initially bare Ir(100), after adsorbing 3.4 Br per nm² (1.18 nm² cell) was studied in r2SCAN+rVV10 (remark: from a provisional projection), where its ⟨ICOHP⟩ of Br–Ir bonds, added Br bound to 2 Ir equals -2.32 eV and its ⟨ICOBI⟩(Br–Ir), added Br, CN_Ir = 2 equals 0.37.